Calculated properties

When the Cu-Rh compound CuRh3 [No. 139] is calculated with DFT-HSE06 (remark: without LO-TO splitting), the highest zone-center phonon is 252 cm⁻¹.